Simulation summary

formula & symmetry & case & method & result \\
\hline
Zn$_2$HgP$_6$F$_6$ & C2/m & - & vdW-DF3-opt1 & formation enthalpy -1.18 eV atom⁻¹ \\
La2BiTe & Cmme & +0.75% biaxial strain in the (001) plane & HSE06 & atomic volume 35.4 Å³/atom \\
Li$_2$RaTiSe$_4$ & I-42m & - & PET-MAD-S 1.6 (machine-learned potential) & modulus of rigidity (Hill average) 12.97 GPa; modulus of elasticity (Hill average) 34.82 GPa; elastic constant C$_{11}$ 59.11 GPa; elastic constant C$_{12}$ 32.27 GPa; elastic constant C$_{13}$ 28.32 GPa; elastic constant C$_{33}$ 42.67 GPa \\
Sc$_2$PtPdGa$_2$ & P-6m2 & - & PBEsol+DMFT & largest lasting magnetic moment of any d shell in the paramagnetic regime 0.015 Bohr magnetons; largest equal-time local magnetic moment of any d shell 0.772 Bohr magnetons; mass enhancement m*/m 1.004 \\